With r²SCAN, we obtain for Pd$_5$H$_4$ [I4/m] a magnetic moment of 0.0 μB/atom.

Calculations on rubidium hydride (RbH) [P6$_3$/mmc] with r²SCAN yield a magnetic moment of 0.0 μB/atom.

With GGA-PBEsol, we obtain for Rb$_2$Pd$_2$TlBi [Pm] a magnetic moment of 0.0 μB/atom.

Calculations on Sc$_2$HfSnB [P4/mmm] with r²SCAN yield a magnetic moment of 0.0 μB/atom.

With r²SCAN, we obtain for Zr3Fe8In [P-4m2] a magnetic moment of 1.3 μB/atom.

Calculations on CaPd$_2$In [Fm-3m] with r²SCAN yield a magnetic moment of 0.0 μB/atom.

With r²SCAN+rVV10, we obtain for Na$_3$IrF$_6$ [R-3] a magnetic moment of 0.0 μB/atom.

Calculations on Sn$_2$GeS$_4$ [Cc] with r²SCAN yield a magnetic moment of 0.0 μB/atom.

Calculations on LiLuMgN$_2$ [P2/m] with r²SCAN yield a magnetic moment of 0.0 μB/atom.

With r²SCAN, we obtain for Cs2ThSe3 [Cmcm] a magnetic moment of 0.0 μB/atom.

With r²SCAN, we obtain for TcRh$_2$ [P-3m1] a magnetic moment of 0.0 μB/atom.

Calculations on Ta$_2$NbS$_6$ [P-31m] with optB86b-vdW yield a magnetic moment of 0.0 μB/atom.

Calculations on Zr$_2$Sn [P6$_3$/mmc] with r²SCAN yield a magnetic moment of 0.0 μB/atom.

Calculations on ScTeI [Pmmn] with r²SCAN+D4 yield a magnetic moment of 0.0 μB/atom.

Calculations on TaNBr [Pmmn] with r²SCAN+rVV10 yield a magnetic moment of 0.0 μB/atom.

With r²SCAN+rVV10, we obtain for CsSn2Br5 [Ima2] a magnetic moment of 0.0 μB/atom.

Calculations on PdPt$_2$S$_6$ [P-3m1] with r²SCAN+rVV10 yield a magnetic moment of 0.0 μB/atom.

With r²SCAN, we obtain for HfNiSb [F-43m] a magnetic moment of 0.0 μB/atom.

With r²SCAN, we obtain for Tl$_3$GaF$_6$ [Fm-3m] a magnetic moment of 0.0 μB/atom.

Calculations on CsCl·3H$_2$O [P-6] with r²SCAN yield a magnetic moment of 0.0 μB/atom.

Calculations on Ca$_4$BeSi$_2$N$_6$ [Fddd] with r²SCAN yield a magnetic moment of 0.0 μB/atom.

Calculations on Na2Ca3AgSb3 [Amm2] with HSE yield a magnetic moment of 0.0 μB/atom.

Calculations on TeSe$_2$ [C2] with r²SCAN+D4 yield a magnetic moment of 0.0 μB/atom.

Calculations on La$_2$PtO$_2$ [P-3m1] with r²SCAN yield a magnetic moment of 0.0 μB/atom.

Calculations on SrAu$_2$GeS$_4$ [I222] with GGA-PBE yield a magnetic moment of 0.0 μB/atom.

Calculations on Li$_2$Tm$_2$Zn$_{15}$ [R-3m] with r²SCAN (remark: 4f moments left out) yield a magnetic moment of 0.0 μB/atom.

Calculations on Ni3Ga4Ge3 [Im-3m] with r²SCAN yield a magnetic moment of 0.0 μB/atom.

Calculations on KMgSiP$_2$ [C2/m] with r²SCAN+rVV10 yield a magnetic moment of 0.0 μB/atom.

Calculations on Th$_5$SbTe$_4$ [I4/m] with r²SCAN yield a magnetic moment of 0.0 μB/atom.

With HSE, we obtain for Th$_2$HgP$_2$O$_2$ [P4$_2$/nmc] a magnetic moment of 0.0 μB/atom.

With r²SCAN, we obtain for Pt$_5$P$_2$ [C2/c] a magnetic moment of 0.0 μB/atom.

With r²SCAN, we obtain for Pt$_3$Ga$_2$Al$_3$Si [I-4m2] a magnetic moment of 0.0 μB/atom.